DFT results

FeMnNiPt (space group P4mm), 3 GPa; GGA-PBEsol (remark: not the ground state); volume: 12.6 Å³/atom
Al₈CoNi₂ (space group P1̄); AM05; calculated band gap: 0.00 eV
F₅I (space group Cmc2₁), 2 GPa; MS1; calculated band gap: 5.01 eV
As₄CsN₃O₆ (space group P6/mmm), sheared by +3.6% between the [11̄00] and [112̄0] axes; CAM-B3LYP; calculated band gap: 6.84 eV